According to PBE0-D3(BJ), the gas-phase reaction [CdH2]2 → 2 CdH2 (remark: not checked against measurements; the dimer is a loose pair) has a dissociation enthalpy at 298 K of 27.8 kJ/mol and a reaction entropy at 298 K and 1 bar of 99 J/(mol K).